First-principles data

According to PBEsol, rhombohedral MgCoO2 (magnesium cobalt oxide) in R-3m has an electronic density of states near the Fermi level (within about 0.2 eV) of 0.693 states/eV per atom, a ⟨vF⟩ of 1.268 10⁵ m/s, a spin polarization ratio near the Fermi energy of -100 % and a maximum atom-resolved spin moment of 2.587 μB.

At the PBEsol level, rhombohedral intermetallic Li2Ca4HgCd in R-3m shows a unit cell dimension a of 5.360 Å, a c of 26.30 Å, a volumetric mass density of 3.709 g/cm3 and an average nearest-neighbor distance ⟨dNN⟩ of 3.260 Å.

At the rev-vdW-DF2 level, orthorhombic Pt2InP (platinum indium phosphide) in Pmn21 shows a mean atomic volume of 17.4 Å^3/atom.

According to PBE+U, monoclinic MnCoVO4 (manganese cobalt vanadium oxide) in C2/m has a formation enthalpy of -1.96 eV atom⁻¹.